With DFT-PBE, we obtain for Co substituting for Fe in L12 Pd3Fe in Pm-3m (1 in 8) a density of states within about 0.4 eV of the Fermi level of 1.079 states/eV per atom, a spin polarisation near the Fermi level of -49.22 %, a net spin moment of the cell of 33.11 μB and a largest spin moment on one atom of 3.295 μB.
Calculations on AsNbO4 in Pmn21, no. 31 with HSE06@PBE yield a calculated band gap of 4.09 eV.
Calculations on the (100) Nb3B2 surface in P4/mbm, no. 127 (12.3 Å film) with DFT-PBE yield a density of states within about 0.2 eV of the Fermi level of 0.503 states/eV per atom.
With DFT-PBEsol, we obtain for HfZrCSe in R3m, no. 160 (under -2.4% of biaxial strain in the (0001) plane) a lattice constant a of 3.352 Å and a lattice constant c of 19.04 Å.
Calculations on the (010) In4AlGaAs6 surface in Cm, no. 8 (6.3 Å film) with DFT-PBE (remark: doubtful: it includes the strain energy of another functional's geometry) yield a surface energy of 0.54 J/m2.
With r²SCAN+D3(BJ)-ATM, we obtain for N_O (next to 2 Cd and 4 Mg) in Mg2CdZnO4 in P4/mmm, no. 123 (1 in 16) a substitution energy of 4.77 eV.
Calculations on RbKCu2O4 in Amm2, no. 38 with MACE-MPA-0+D3(BJ) (machine-learned potential) (remark: doubtful: it relaxed to a cell whose proportions differ from the given one's by over 8%) yield a volume of 18.1 Å³/atom.
With DFT-HSE06, we obtain for a neutral Br vacancy (site 2 of 3) in CsAlBr4 in Pnma (24-atom cell) a calculated widest gap near the Fermi level of 2.412 eV, a calculated gap between filled and empty levels of 2.060 eV, a net spin moment of the cell of 1 μB and a largest spin moment on one atom of 0.225 μB.
With DFT (LDA), we obtain for the (010) surface of Na2Bi2S3Te in Cm (8.3 Å film) an electron affinity of 3.53 eV.
Calculations on RbKPtCl6 in F-43m, no. 216 with DFT-PBE yield a hole mass (harmonic mean over directions) of 2.484 m_e, a shear modulus (Hill average) of 6.67 GPa, a Young's modulus (Hill average) of 16.92 GPa, a highest zone-centre vibration of the computed cell of 326.1 cm⁻¹, an energy of mixing from K2PtCl6 and Rb2PtCl6 in the Fm-3m structure of 1.203 meV/atom and a Poisson's ratio (Hill average) of 0.269.
With PW91, we obtain for the (010) IrPtSi2 surface in P21/m, no. 11 (7.1 Å film) a calculated band gap of 0.00 eV.
Calculations on Au2Pb in I41/amd, no. 141 (under -0.8% of biaxial strain in the (001) plane) with rSCAN yield a calculated gap between filled and empty levels of 0.000 eV.
With PBE+D3(BJ), we obtain for a two-dimensional crystal of NbSn3S8 in P-3m1, no. 164 (2 layers) (remark: doubtful: the cells may differ in a second way, such as a distortion that only some of them made, so their differences needn't come from the stated change) a work function of 5.74 eV.
Calculations on ordered FeTe0.5Se0.5 in R-3m, no. 166 with PET-OMat-S (machine-learned potential) yield a volume of 16.5 Å³/atom.
With DFT-r2SCAN, we obtain for O_i× in face-centered cubic Sn (27-atom cell, from the pure elements) (remark: doubtful) a defect formation energy of -1.97 eV.
With optB88-vdW, we obtain for the (100) FeB-type ZrSi surface (10.4 Å film) a density of states within about 0.2 eV of the Fermi level of 0.592 states/eV per atom.
Calculations on Bi_Sb in Mg6GaSb in Pmm2, no. 25 (1 in 4) with DFT-r2SCAN yield a substitution energy of 0.29 eV.
Calculations on MgCd2ZnS4 in P3m1, no. 156 with HSE06@PBE yield a calculated widest gap near the Fermi level of 2.690 eV and a calculated gap between filled and empty levels of 2.690 eV.
Calculations on V_Si× (site 2 of 4) in CoNiSi4 in P-1, no. 2 (36-atom cell) with DFT-r2SCAN yield a density of states within about 0.4 eV of the Fermi level of 0.247 states/eV per atom.
With optB88-vdW, we obtain for the (110) surface of 3C-SiC in F-43m (6.2 Å film, hydrogen-capped) (remark: doubtful: it includes the strain energy of another functional's geometry) a surface energy relative to the bulk and H2 molecules of 0.034 J/m².
With DFT-PBEsol, we obtain for the (10-10) surface of PtCrSb2 in P-3m1 (10.7 Å film) a work function of 4.69 eV.
Calculations on C_N (next to 2 Ta and 4 V) in TaNbVN3 in Amm2, no. 38 (16.7% C) with DFT-PBEsol (remark: doubtful) yield a density of states within about 0.4 eV of the Fermi level of 0.322 states/eV per atom.
With EAM (force field), we obtain for the (10-10) surface of Al2Cu in P-3m1 (7.4 Å film) a surface energy of 1.24 J/m2.
Calculations on the (110) surface of TaP in I41md (7.0 Å film) with DFT-PBEsol yield a surface energy of 2.63 J/m2.
Calculations on the (11-20) AlInCO surface in P3m1, no. 156 (8.7 Å film) with DFT-PBEsol yield an ionization energy of 4.85 eV.
Calculations on the (11-20) wurtzite BN surface (5.1 Å film) with DFT-PBEsol yield a surface energy of 2.48 J/m2.
Calculations on a (111) film of Au (about 13 Å thick, with W for the outermost Au) with DFT-PBEsol (remark: doubtful) yield a density of states within about 0.2 eV of the Fermi level of 0.618 states/eV per atom.
Calculations on the (010) NiVTe4 surface in P21/m, no. 11 (5.4 Å film) with DFT-PBE yield a work function of 4.06 eV.
With DFT-PBE, we obtain for HfZr3O8 in P1 a calculated band gap of 3.68 eV.
With DFT-PBEsol, we obtain for the (100) ordered Hf0.5Ti0.5Si surface in Pmn21, no. 31 (3.7 Å film) a mean distance to the nearest neighbour of 2.510 Å, a distance between the film's outermost nuclei of 2.135 Å and a shortest distance between two atoms of 2.413 Å.
Calculations on the (010) SnGe2SeTe2 surface in Cm, no. 8 (4.2 Å film) with DFT-PBEsol yield a calculated smallest direct gap of 0.619 eV.
Calculations on TaVMo8Ge3Si3 in C2, no. 5 with DFT-PBE yield an energy of formation of -0.30 eV/atom.